Simulation summary

trigonal CaY2Te3 (calcium yttrium telluride) (space group #164) by r2SCAN+rVV10 -> volume 29.8 Å³/atom